HfCrRuAl (F-43m), (110) slab, 19.8 Å film
functional: MACE-MPA-0 (machine-learned potential)
surface energy: 1.7 J/m2

Y3Si (Pnma), (010) slab, 13.6 Å film
functional: HSE12s
remark: doubtful: it includes the strain energy of another functional's geometry
surface energy: 1.1 J/m2

Sc2Hf3N4 (P-3m1), (10-10) surface, 8.3 Å film
functional: HSE06
remark: doubtful: it includes the strain energy of another functional's geometry
surface energy: 2.8 J/m2

MgHf2S4 (C2/m), (001) slab, 16.4 Å film
functional: HSE06
remark: doubtful: it includes the strain energy of another functional's geometry
surface energy: 1.6 J/m2

In3Al2P4As (C2), (100) slab, 4.5 Å film
functional: PBEsol
surface energy: 1.0 J/m2

θ-Al2O3 (C2/m), (100) surface, 11.5 Å film
functional: rigid-ion Morse (force field)
surface energy: 1.7 J/m2
experiment: Al2O3 (phase not stated): mean surface energy 0.905 J/m² (face)

WNi8 (I4/mmm), (001) surface, 7.1 Å film
functional: WC
remark: doubtful: it includes the strain energy of another functional's geometry
surface energy: 3.2 J/m2

phi-AgIn2 (I4/mcm), (100) surface, 13.6 Å film
functional: BEEF-vdW
remark: doubtful: it includes the strain energy of another functional's geometry
surface energy: 0.6 J/m2

YPd2Si2 (I4/mmm), (100) slab, 6.1 Å film
functional: SevenNet-0 (machine-learned potential)
surface energy: 1.2 J/m2

Cu7Zn2Ga2 (Imm2), (010) surface, 10.8 Å film
functional: HSE06
remark: doubtful: it includes the strain energy of another functional's geometry
surface energy: 1.2 J/m2

Ti3MoAl2 (P-3m1), (10-10) surface, 15.4 Å film
functional: LDA
remark: doubtful: it includes the strain energy of another functional's geometry
surface energy: 2.5 J/m2

Mo4Cr3 (I4/mmm), (100) slab, 6.0 Å film
functional: r2SCAN
surface energy: 3.4 J/m2